Simulation summary

Task: estimate the rev-vdW-DF2 on r2SCAN+rVV10 geometries result for the reaction Si-C + H2O → Si-OH + H-C of one molecule with one Si-C bond in a-SiBCN (8 at.% H, Si28B24N54C8H10 supercell) (bond with the minimum transition-state energy among those sampled) (remark: barely checked against measurements; the glass is a bond-switching model; this glass's gap and easiest reactions may be those of defects; probably about 0.2 eV too low, to judge by coupled cluster on molecules; the molecule may have easier ways to react; a higher saddle may lie on the way).
Answer: transition-state energy above the molecule's lowest state beside the bond 0.51 eV

Q: What does PBE0-D3(BJ)//ωB97X-D3(BJ) give for the gas-phase dissociative electron attachment e⁻ + Ge(OH)(OiPr) → Ge(OiPr) + OH⁻ (remark: not checked against measurements)?
A: The thermodynamic threshold energy at 0 K is 2.80 eV.

Q: What does rev-vdW-DF2 give for the reaction NiCp(NO)* → Ni(cyclo[CCHCHCHCH])(NO)* + H* on Al/Ni-terminated NiAl(110) (remark: this method missed its lab check)?
A: The energy barrier for the surface reaction from the adsorbed initial state is 1.54 eV and the ETS relative to the gas-phase reactant is -0.57 eV.

Q: What does PBEsol ΔSCF on HSE06 geometries give for an O atom (bonded to 2 Hf at 2.06 to 2.11 Å and 1 Zr at 2.14 Å; 2.7 Å from the defect's centre; 5.7 Å into the orthorhombic Hf0.5Zr0.5O2 from the interface) at an O vacancy (charge +1; spin moment 1 μB; 3.0 Å into the orthorhombic Hf0.5Zr0.5O2 from the interface) in a stack of orthorhombic Hf0.5Zr0.5O2(100) on amorphous SiO2 (remark: atoms' shifts narrowly missed their lab check; one small model of the interface; the alloy is an ordered stand-in; the mean of any spin-split line)?
A: The core-level O 1s binding-energy shift (relative to the mean line inside the orthorhombic Hf0.5Zr0.5O2 without the defect) is 0.09 eV.

Task: estimate the HSE06 on r2SCAN geometries result for an O atom (bonded to 1 In and 2 Ga; 3.15 Å from the defect) at an O vacancy (charge +2; the missing O was bonded to 1 In, 1 Ga and 1 Zn; nearest metals In at 2.2 Å, Zn at 2.2 Å, Ga at 2.8 Å, Zn at 3.1 Å and In at 3.5 Å) in low-density a-InGaZnO4 model with ρ = 5.24 g·cm⁻³ (remark: such values missed their lab check; a learned potential made the glass; includes a lasting rearrangement of the glass).
Answer: oxygen-17 quadrupolar coupling C_Q 6.73 MHz

Task: estimate the LAK result for LaIrAs (I41md, No. 109) (r²SCAN geometry).
Answer: mean Fermi velocity vF 4.23 ×10⁵ m/s

Task: estimate the HSE06-D3(BJ)//r2SCAN+rVV10 result for (cyclopentadienyl)tris(dimethylamido)hafnium adsorbed on methylated amorphous SiO2 with 2.8 Si-CH3/nm² and 1.4 OH/nm² (model of SiOCH) (supercell area of 1.45 nm²) (remark: not checked against measurements; one patch of a glass that a learned potential made; the slab may have a lower form).
Answer: E_ads of the molecule (negative = bound) -1.09 eV

Q: What does transition-state theory on ωB97M-V//r2SCAN+rVV10 give for the reaction C2H5O* + H2 → EtOH + H* at a full inhibitor layer of ethanol (bound by EtOH + OH* → C2H5O* + H2O; 5.4 per nm²) on amorphous Al2O3 with 7.2 OH per nm² (1.11 nm² cell, gas at 10 Pa) (remark: r2SCAN+rVV10 missed its lab check on layers' densities and losses; one patch of a glass that a learned potential made; the reference surface relaxed to a lower form; the slab has a lower form)?
A: The Arrhenius activation energy of the reaction from the adsorbed state at 250 °C is 1.66 eV, the log k (base 10, k in s⁻¹) for the surface reaction from the adsorbed state at 250 °C is -4.6, the log10 of the backward rate constant (s⁻¹) at 250 °C is 12.2, the Arrhenius activation energy for product desorption into the gas phase at 250 °C is 0.61 eV, the log10 of the rate coefficient for desorption of the gaseous product in s⁻¹ at 250 °C is 12.3 and the lg of the reactive collision probability at the surface at 250 °C is -18.7.

Task: estimate the ωB97M-V//r2SCAN+rVV10 with a CCSD(T) cluster correction result for the etch step (*Ge)SiF3 + HF(g) → *GeH + SiF4(g) (HF breaking the last Si-Ge back bond; once the site has reacted with 2 HF) on Si0.5Ge0.5(100) (2×1) reconstruction with one H on each atom of the dimers (one Si at the site coordinated before the step to F at 1.58, 1.59 and 1.59 Å and Ge at 2.37 Å, 1.22 nm² simulation cell) (remark: not checked against measurements; one random arrangement of the alloy).
Answer: pre-reaction adsorption energy, negative for a bound state -0.25 eV, energy of the separated products relative to the separated reactants -1.38 eV, reaction energy before product desorption, relative to the separated reactants -1.68 eV and energy to desorb the gaseous product 0.30 eV

Q: What does rev-vdW-DF2 give for Ru(0001) with adsorbed SiCH3?
A: The minimum adsorbate–surface Si–Ru distance is 2.38 Å, the r(C–H) within the adsorbate is 1.10 Å and the r(C–Si) within the adsorbate is 1.88 Å.

Task: estimate the transition-state theory on RPBE//r2SCAN+rVV10 result for the reaction O-InMe2* + H2O → O-InMe(OH)* + CH4 (co-reactant's ligand exchange; following O-H* + InMe3 → O-InMe2* + CH4; the grafted In is bonded to one O and one OH of the surface) on hydroxylated wurtzite ZnO(0001) (5.6 bridging OH nm⁻²) (surface supercell of 1.08 nm²) (remark: r2SCAN+rVV10 missed its lab check on barriers; the polar slab has an unscreened field).
Answer: log10(rate/s⁻¹) per free site from the gas at 1 Torr, 200 °C -3.0, log10(rate/s⁻¹) per free site from the gas at 1 Torr, 300 °C -2.3, log10(rate/s⁻¹) per free site from the gas at 1 Torr, 400 °C -1.8, log10[k(100 °C)/s⁻¹], starting from the adsorbed state -0.5, log10[k(200 °C)/s⁻¹], starting from the adsorbed state 2.2 and log10[k(300 °C)/s⁻¹], starting from the adsorbed state 4.0

Q: What does rev-vdW-DF2 give for the reaction Al(CH3CH(CH3)O)(CH3)2* → Al(CH3CH(CH3)O)(CH3)* + CH3* on Al-terminated γ-TiAl(110)?
A: The Al–C distance in the transition state, breaking bond is 2.52 Å, the ν‡ (magnitude of the imaginary frequency, fixed slab) is 31 1/cm, the net adsorbate charge at the transition state from Bader analysis is -1.13 e and the ZPVE correction to the forward barrier height is -0.01 eV.

Task: estimate the PBE0-D3(BJ)//ωB97X-D3(BJ) result for the gas-phase ligand exchange SiH2Cl2 + BH3 → SiH3Cl + BH2Cl (remark: not checked against measurements).
Answer: Δ‡H at 298 K (singlet PES, referenced to separated reactants) 20.5 kJ/mol

Task: estimate the B3LYP-D4/C-PCM result for aqueous-phase Si(OH)2F-SiH3 (bond at the dash intact, prior to any attack).
Answer: silicon–silicon separation along the bond to the leaving group 2.335 Å

Q: What does HISS give for interstitial H near the interface of Si3N4 on Si(001) (0.3 Å into the Si from interface 2, bonded to 1 N at charge +1, bonded to 1 Si at charge -1, Fermi level at the VBM of Si, against H2 molecules) (remark: one site in one model; the H stays a proton, with its electrons on the stack's own atoms; not checked against measurements)?
A: The ΔHf (q = 0) is 0.37 eV.

Q: What does r²SCAN give for Si_As-Va_Ga in cubic GaAs (charge state -2)?
A: The average Bader charge of 3 As atoms 2.8 Å from the defect center is -0.55 e, the average Bader charge of 3 Ga atoms 3.0 Å from the defect center is 0.51 e, the average Bader charge of 3 Ga atoms 4.1 Å from the defect center is 0.63 e, the average Bader charge of 2 Ga atoms 4.2 Å from the defect center is 0.63 e, the average Bader charge of 3 Ga atoms 4.9 Å from the defect center is 0.64 e and the average Bader charge of 3 As atoms 5.0 Å from the defect center is -0.66 e.

Task: estimate the B2GP-PLYP-D3(BJ)//ωB97X-D3(BJ) result for the reaction LaBr3(g) → LaBr2(g) + Br(g) (remark: not checked against measurements).
Answer: bond dissociation energy at 0 K 4.63 eV

Task: estimate the PBEsol on r2SCAN+rVV10 geometries result for a free-standing (-101) film of 8 cation layers cut from monoclinic (P21/c) Hf0.5Zr0.5O2 (Hf and Zr in alternate planes, with 1 NH3 taken up on each face per 35 Å² cell) (remark: not checked against measurements; sensitive to the arrangement of H).
Answer: size of the vacuum-level shift from one face to the other 0.00 eV

Task: estimate the r2SCAN + harmonic transition-state theory result for V_O defect in the interface region of a-Al2O3 on a-InGaZnO4 (1.4 Å into the amorphous Al2O3 from interface 2, total charge +1, reaction: H in the O vacancy → the vacancy + H on a nearby anion) (remark: one path at one site in one model; the products have a lower arrangement; only H's modes are counted; no tunnelling; not checked against measurements).
Answer: reverse H/D kinetic isotope effect at 125 °C 5.4 and reverse H/D kinetic isotope effect at 400 °C 2.8

Q: What does r2SCAN+rVV10 give for the reaction Sc* + F* + Si(CH3)3(OCH3)(g) → Sc(OCH3)* + SiF(CH3)3(g) at a top Sc atom (originally bonded to 5 F) on ScF3(100) at its fivefold site (cell area 1.62 nm²) (remark: not checked against measurements)?
A: The reaction energy of the ligand's uptake is -0.23 eV.

Task: estimate the HSE06 on r2SCAN+rVV10 geometries result for AlN:Gd (8.33 cat%), layered hexagonal structure with the layers fixed flat (in-plane lattice fixed to that of wurtzite (0001) at -1% biaxial strain, one Al44Gd4N48 special quasirandom structure) (remark: not checked against measurements).
Answer: relative energy (wurtzite film = 0) 495.0 meV per formula unit

Q: What does ωB97M-V//ωB97X-D3(BJ) give for the gas-phase reaction WF6 + Si(OH)(CH3)(OSiH3)2 → W(OSi(CH3)(OSiH3)2)F5 + HF (second reactant: a molecular model of a silanol beside a methyl; surface modeled: a low-k organosilicate)?
A: The Eckart tunnelling correction κ for the highest-energy TS at 100 °C is 1.1, the Eckart tunnelling correction κ for the highest-energy TS at 200 °C is 1.1, the Eckart tunnelling correction κ for the highest-energy TS at 300 °C is 1 and the Eckart tunnelling correction κ for the highest-energy TS at 400 °C is 1.

Task: estimate the r²SCAN result for Zr segregant at the coincidence interface between Cu(111) and β-Si3N4(0001) (one impurity atom per 0.50 nm², near-coincidence match of 9:1 surface cells, in-plane rotation 0°, misfit accommodated by straining Si3N4 -0.3% and -0.3%) (remark: not checked against measurements; an idealized interface, with no sites tried inside the Si3N4).
Answer: impurity segregation energy from substitutional solution in bulk copper, energetically most favourable site (negative if bound) -1.40 eV

Task: estimate the r2SCAN-D4//ωB97X-D3(BJ) result for the gas-phase dissociative electron attachment e⁻ + Bi(OMe)2 → Bi(OMe)⁻ + OCH3 (remark: not checked against measurements).
Answer: thermodynamic threshold energy at 0 K 0.84 eV